r²SCAN run on wurtzite InN (P6_3mc, hexagonal), Y-on-In substitution, uncharged finished: separation between the yttrium atom and each of its 3 nearest nitrogen atoms = 2.24 Å, harmonic yttrium–nitrogen stretch constant for the 3 closest nitrogen atoms = 7.7 eV/Å², distance between Y and its 4th closest N neighbour = 2.25 Å, spring constant along the line from yttrium to the 4th closest nitrogen atom = 7.0 eV/Å²